Task: estimate the SevenNet-0 (machine-learned potential) result for ZrV2NbN4 (P4/mmm) (remark: not the ground state).
Answer: volume 10.4 Å³/atom

Q: What does DFT (r2SCAN) give for Pb6HgSTe6 (R3m) (remark: without LO-TO splitting)?
A: The highest optical phonon frequency at Γ is 186 cm⁻¹.